At the mBJ level, GeSi [Imm2] ((001) plane strained biaxially by -0.8%) shows a computed band-gap energy of 0.67 eV. In the lab, Si0.5Ge0.5 (alloy, amorphous) shows an optical gap of 1.43 eV (film, hydrogenated a-Si,Ge:H, about 50 at.% Ge, magnetron sputtered, Tauc plot).

According to DD-RSH-CAM, hexagonal CdSe has a computed band-gap energy of 2.00 eV. Experimentally, it has a band gap of 1.7 eV (hexagonal).